DFT results

HSE06 predicts that Ca2Rb2TeO6 (C2/m, #12) has a calculated smallest direct gap of 4.64 eV.
r²SCAN gives BaOsB (P4/nmm) an average volume per atom of 26.9 Å3/atom.